Computed values

Task: estimate the LAK result for Sc₂Au₃Ag in P4mm, tetragonal.
Answer: DOS within ~0.4 eV of E_F 0.330 states/eV per atom

Q: What does PBEsol give for Mn₂SnSi in Cmmm, orthorhombic?
A: The DOS within ~0.4 eV of E_F is 0.968 states/eV per atom, the DOS spin polarization near E_F is -33.14 %, the highest zone-center phonon frequency of the computed cell is 335.5 1/cm and the maximum site-projected spin moment is 1.094 Bohr magnetons.

Task: estimate the PBEsol result for TaAu in P4/nmm, tetragonal (4:4 superlattice).
Answer: DOS within ~0.4 eV of E_F 0.587 states/eV per atom

Q: What does PBEsol give for TiRhAg2Al8 in P422?
A: The DOS within ~0.4 eV of E_F is 0.447 states/eV per atom.

Q: What does r2SCAN give for ZrCuSi in P-6m2?
A: The DOS within ~0.4 eV of E_F is 0.506 states/eV per atom, the intraband plasma energy for polarisation parallel to the c axis is 4.357 eV, the (ρλ)_avg over directions is 11.96 10⁻¹⁶ Ω m², the resistivity–mean free path product in the basal plane is 11.68 10⁻¹⁶ Ω m² and the bulk resistivity × MFP, c direction is 12.57 10⁻¹⁶ Ω m².

Task: estimate the MVS result for TiTeSe in Cm, monoclinic.
Answer: DOS within ~0.4 eV of E_F 0.375 states/eV per atom

Q: What does PBEsol give for Ge₂Sn₅C in Amm2, orthorhombic?
A: The DOS within ~0.4 eV of E_F is 0.373 states/eV per atom and the highest zone-center phonon frequency of the computed cell is 679.8 1/cm.

Q: What does PBEsol give for Sm6ZnCu2Al3 in Cmmm?
A: The DOS within ~0.4 eV of E_F is 3.768 states/eV per atom, the DOS spin polarization near E_F is 83.52 %, the maximum site-projected spin moment is 5.601 Bohr magnetons and the ΔE_mix vs. P4/mmm Sm₂ZnAl and P4/mmm Sm₂CuAl is 2.842 meV per atom.

Q: What does HSE06 give for CrAl₃ in I4/mmm, tetragonal?
A: The DOS within ~0.4 eV of E_F is 0.221 states/eV per atom and the maximum site-projected spin moment is 3.461 Bohr magnetons.

Task: estimate the r2SCAN result for HfCu₄Zn in F4̄3m, cubic.
Answer: DOS within ~0.4 eV of E_F 0.246 states/eV per atom

Q: What does AM05 give for Y2AlSi2 in C2/m?
A: The DOS within ~0.4 eV of E_F is 0.465 states/eV per atom.

Task: estimate the r2SCAN result for BaSr₃Co₂Pd₂N₂ in Fmmm, orthorhombic.
Answer: DOS within ~0.4 eV of E_F 0.423 states/eV per atom and highest zone-center phonon frequency of the computed cell 838.4 1/cm

Q: What does MS2 give for Al3Co4Si4 in I-43m?
A: The DOS within ~0.4 eV of E_F is 0.377 states/eV per atom.

Task: estimate the PBEsol result for BaSr₅Mg₂Ag₄ in I4/mmm, tetragonal.
Answer: DOS within ~0.4 eV of E_F 0.778 states/eV per atom

Q: What does MS-B86bl give for SrAg₅ in F4̄3m, cubic?
A: The DOS within ~0.4 eV of E_F is 0.430 states/eV per atom.

Q: What does LDA give for Ca4GeP in P4/mmm?
A: The DOS within ~0.4 eV of E_F is 0.391 states/eV per atom.